First-principles data

HSE06@PBE predicts that S_{Se} (site 2 of 3) in orthorhombic CdZn3Se3Te (Pmm2, orthorhombic) (1 in every 12 substituted) has a calculated widest DOS gap near the Fermi level EF of 1.539 eV and a calculated HOMO-LUMO energy gap ΔEHL of 1.539 eV.
LDA gives the (11-20) facet of NiAs-type CrTe (P6_3/mmc, hexagonal) (8.1 Å slab) (remark: doubtful: it includes the strain energy of another functional's geometry) a surface energy γ of 0.82 J m⁻².
PBE predicts that the (11-20) facet of hexagonal LuAuGe (P6_3mc, hexagonal) (4.4 Å slab) has a work function of 4.17 eV.
r2SCAN gives the (0 0 1) facet of orthorhombic ZrTi4N5 (Immm, orthorhombic) (15.2 Å slab) an average nearest-neighbor distance of 2.076 Å, a geometric slab thickness excluding atomic radii of 13.67 Å and a closest atom–atom distance of 1.987 Å.